Within r2SCAN, trigonal Pb2Si4CGe5 (P3m1) is found to have a D(E) averaged from about 0.4 eV below to about 0.4 eV above EF of 0.301 states/eV per atom.